methylated amorphous SiO2 (a model of SiOCH), with 2.8 Si-CH3 and 1.4 OH per nm², bis(ethylcyclopentadienyl)ruthenium adsorbed on a full inhibitor layer of 1,3-dimethylimidazol-2-ylidene (bound by IMe + H* → C5H9N2*; 0.7 per nm²), 1.45 nm² cell by ωB97M-V//r2SCAN+rVV10 (remark: not checked against measurements; one patch of a glass that a learned potential made; the slab may have a lower form) → E_ads of the molecule (negative = bound) -0.98 eV